We ran HSE on the (010) face of orthorhombic ordered Mg0.5Hg0.5S [Pmc21] (21.0 Å thick film) and found that its mean nearest-neighbour distance is 2.460 angstrom, its slab thickness between the outermost nuclei is 19.03 angstrom and its shortest nearest-neighbor distance is 2.395 angstrom. When the (111) face of cubic Rb2ReCl6 [Fm-3m] (5.7 Å thick film) is calculated with HSE (remark: not the ground state), the mean nearest-neighbour distance is 2.596 angstrom, the slab thickness between the outermost nuclei is 2.729 angstrom and the shortest nearest-neighbor distance is 2.364 angstrom. When the (11-20) face of hexagonal MnCoGe [P63/mmc] (8.0 Å thick film) is calculated with GGA-PBEsol, the mean nearest-neighbour distance is 2.390 angstrom, the slab thickness between the outermost nuclei is 6.383 angstrom and the shortest nearest-neighbor distance is 2.287 angstrom. We ran r²SCAN on the (10-10) face of hexagonal MgTi2C [P63/mmc] (13.3 Å thick film) and found that its mean nearest-neighbour distance is 2.313 angstrom, its slab thickness between the outermost nuclei is 12.27 angstrom and its shortest nearest-neighbor distance is 2.026 angstrom. When the (001) surface of SrPd5Bi2 [Immm] (17.2 Å film) is calculated with r²SCAN, the mean nearest-neighbour distance is 2.758 angstrom, the slab thickness between the outermost nuclei is 16.80 angstrom and the shortest nearest-neighbor distance is 2.673 angstrom. When the (001) face of orthorhombic HfZrCuSi4 [Cmcm] (7.3 Å thick film) is calculated with r²SCAN, the mean nearest-neighbour distance is 2.468 angstrom, the slab thickness between the outermost nuclei is 5.753 angstrom and the shortest nearest-neighbor distance is 2.240 angstrom. We ran HSE on the (010) face of monoclinic CaAl2O4 (monocalcium aluminate) [P21/m] (9.4 Å thick film) and found that its mean nearest-neighbour distance is 1.933 angstrom, its slab thickness between the outermost nuclei is 7.638 angstrom and its shortest nearest-neighbor distance is 1.822 angstrom. When the (010) face of monoclinic Pd3AgTe [P21/m] (9.4 Å thick film) is calculated with r²SCAN, the mean nearest-neighbour distance is 2.659 angstrom, the slab thickness between the outermost nuclei is 7.706 angstrom and the shortest nearest-neighbor distance is 2.567 angstrom. When the (100) surface of PdTe5 [P2/m] (10.2 Å film) is calculated with r²SCAN, the mean nearest-neighbour distance is 2.739 angstrom, the slab thickness between the outermost nuclei is 8.361 angstrom and the shortest nearest-neighbor distance is 2.651 angstrom. We ran r²SCAN on the (100) face of tetragonal LaCoSi3 [I4mm] (6.2 Å thick film) and found that its mean nearest-neighbour distance is 2.431 angstrom, its slab thickness between the outermost nuclei is 4.215 angstrom and its shortest nearest-neighbor distance is 2.196 angstrom. We ran GGA-PBEsol on a (10-10) film of Zr6PdSe2 (slab thickness of about 13 Å, indexed in the ordered cell, Zr atoms nearest the surface replaced with Ti) and found that its mean nearest-neighbour distance is 2.713 angstrom, its vertical distance between the top and bottom atoms is 10.76 angstrom and its substituent–host nearest-neighbor distance in the film is 2.698 angstrom. We ran r²SCAN+D3(BJ) on a sheet of HfZrS2Se2 [C2/m] (3 layers) and found that its mean nearest-neighbour distance is 2.584 angstrom, its vertical distance between the top and bottom atoms is 15.34 angstrom and its average spacing between adjacent layers is 6.080 angstrom.